Calculated properties

BN [F-43m], Ti on B's site, charge 0, spin 1/2, about D2d symmetry, nucleus: B with 4 N at 1.53 to 1.58 Å, 2.61 Å from the atom with the most spin, mean of 4 alike
functional: r2SCAN on HSE06 geometries
nuclear quadrupole coupling constant of ¹¹B: 0.32 MHz
spin-up minus spin-down electron count in the atom's Voronoi cell: 0.002 electrons